Calculated properties

| crystal | space group | case | functional | remark | r2SCAN dissociative adsorption energy of CH$_{4}$ (adjacent fragments) [eV] |
|---|---|---|---|---|---|
| orthorhombic AgPd$_{4}$Mg | Cmmm, orthorhombic | (131) facet | r2SCAN meta-GGA | on (131), nearest to Pd | 0.30 |
| Mg2Ni3Si-type GaRh$_{3}$Sm$_{2}$ | - | (01$\bar{1}$2) facet | r2SCAN meta-GGA | on (01−12), next to Rh and Sm | -0.49 |